amorphous InZnO_x (In/Zn = 1/2), Zn atom (with a share of the trapped electrons; neighbours O at 1.94, 1.97 and 2.12 Å; nearest metal In at 2.64 Å; 4.17 Å from the defect) at interstitial H (charge -1; as a hydroxyl; nearest metals Zn at 2.2 Å, Zn at 2.4 Å, Zn at 2.5 Å, In at 2.7 Å and In at 2.7 Å); HSE06 ΔSCF on r²SCAN geometries (remark: not checked against measurements; a learned potential made the glass; metals trap two of the electrons, and in HSE06 such forms are almost never as stable as charge +1; includes a lasting rearrangement of the glass; without the cell's charged background, about 0.2 eV higher per unit of positive charge); Zn 2p binding energy relative to the average for zinc in the defect-free film 0.25 eV
amorphous oxide with a metal composition of In:Ga:Zn = 2:1:3, Zn atom (with a share of the trapped electrons; neighbours O at 2.00, 2.06 and 2.16 Å; nearest metal Ga at 2.45 Å; 2.4 Å from the defect) at an O vacancy holding one H (charge -1; as H on metal; the missing O was bonded to 2 In and 2 Zn; nearest metals In at 2.2 Å, In at 2.3 Å, Zn at 2.4 Å, Ga at 2.9 Å and Zn at 3.0 Å); r²SCAN ΔSCF (remark: not checked against measurements; a learned potential made the glass; it may ionize in a larger cell; metals trap two of the electrons, and in HSE06 such forms are almost never as stable as charge +1; without the cell's charged background, about 0.2 eV higher per unit of positive charge); Zn 2p binding energy relative to the average for zinc in the defect-free film 0.02 eV
bilayer of a-SiO₂ on top of a-InGaZnO₄, Zn atom (bonded to 4 O at 1.92 to 2.08 Å; 4.5 Å from the defect's centre; 1.4 Å into the amorphous SiO2 from the interface) at an O vacancy with added N (charge +5; 2.1 Å into the amorphous InGaZnO4 from the interface) in a stack; PBEsol ΔSCF on HSE06 geometries (remark: atoms' shifts narrowly missed their lab check; one small model of the interface; includes a wider rearrangement of the stack; an unsure alignment; atoms move off their sites; the passivant doesn't stay bonded at the defect; includes this model's interface dipole); Zn 2p CLS vs. mean BE inside defect-free a-InGaZnO₄ 1.64 eV; Zn 2p core-level shift in the initial-state approximation, relative to the average for atoms inside the amorphous InGaZnO₄ in the absence of the defect 1.46 eV; Zn 2p final-state shift, referenced to the mean peak position in the interior of the pristine amorphous InGaZnO₄ 0.18 eV
amorphous oxide with a metal composition of In:Ga:Zn = 4:1:1, Zn atom (with a share of the trapped electrons; neighbours O at 1.93, 1.94 and 2.15 Å; nearest metal In at 2.64 Å; 1.76 Å from the defect) at an O vacancy with one H 3.6 Å away (charge -1; as H on metal; the missing O was bonded to 2 In, 1 Ga and 1 Zn; the metals nearest to the vacant site are Zn at 1.8 Å, In at 1.8 Å, Zn at 2.5 Å, In at 2.7 Å and In at 3.5 Å); LAK ΔSCF on r²SCAN geometries (remark: not checked against measurements; a learned potential made the glass; it may ionize in a larger cell; metals trap two of the electrons, and in HSE06 such forms are almost never as stable as charge +1; without the cell's charged background, about 0.2 eV higher per unit of positive charge); Zn 2p binding energy relative to the average for zinc in the defect-free film -0.29 eV
amorphous In-Ga-Zn oxide (In:Ga:Zn = 2:3:1), Zn atom (with a share of the trapped electrons; neighbours O at 1.95, 1.96 and 2.34 Å; nearest metal In at 2.53 Å; 0.93 Å from the defect) at an O vacancy with one H 2.9 Å away (charge -1; as H on metal; the missing O was bonded to 2 In and 2 Ga; the metals nearest to the vacant site are Zn at 0.9 Å, In at 2.2 Å, In at 2.4 Å, Ga at 2.6 Å and Zn at 3.4 Å); r²SCAN ΔSCF (remark: not checked against measurements; a learned potential made the glass; metals trap two of the electrons, and in HSE06 such forms are almost never as stable as charge +1; without the cell's charged background, about 0.2 eV higher per unit of positive charge); Zn 2p binding energy relative to the average for zinc in the defect-free film 0.32 eV
amorphous oxide with a metal composition of In:Ga:Zn = 1:3:6, Zn atom (neighbours O at 1.92, 1.92 and 2.07 Å; H at 1.68 Å; nearest metal Zn at 2.67 Å; 1.68 Å from the defect) at interstitial H (charge -1; as H on metal; nearest metals Zn at 1.7 Å, Zn at 1.7 Å, Zn at 3.1 Å, Zn at 3.1 Å and Zn at 3.3 Å); HSE06 ΔSCF on r²SCAN geometries (remark: not checked against measurements; a learned potential made the glass; usually not the lowest form at this charge; without the cell's charged background, about 0.2 eV higher per unit of positive charge); Zn 2p binding energy relative to the average for zinc in the defect-free film -0.15 eV